Computed values

* Ga₂AlAs₃ (P31m, No. 157): HISS theoretical energy band gap 1.8 eV
* AuZn₂Ge (P6₃/mmc, No. 194): DFT (r2SCAN) DOS near E_F (about ±0.2 eV) 0.376 states/eV per atom
* 3R-Lu₂CCl₂: MS-PBEl theoretical energy band gap 1.1 eV
* CsClI₆ (R3̄m, No. 166): DFT (LDA) (remark: without LO-TO splitting) highest optical phonon frequency at Γ 188 cm⁻¹
* Na2PbGeSe4 (Cm), +0.75% biaxial strain in the (010) plane: DFT (PBEsol) min. optical phonon freq. at Γ (imag. as negative) 30.68 cm⁻¹
* Hf₂ZrGa₃Al₆ (Fmmm, No. 69): vdW-DF DOS near E_F (about ±0.4 eV) 0.335 states/eV per atom
* HfTaV₂Ge₂ (P4mm, No. 99): DFT (LDA) cell volume per atom 15 Å3/atom
* stannite Cu₂ZnSiTe₄ (I4̄2m, No. 121), biaxially strained by -2.4% in the (100) plane: HISS+SOC theoretical minimum vertical band gap 1.240 eV, strain energy 7.796 meV/atom, mean in-plane stress σ_∥ (positive = tensile) -2.001 GPa; vs observed: unstrained Cu2ZnSiTe4 (stannite, I-42m): band gap = 1.47 eV (300 K, direct)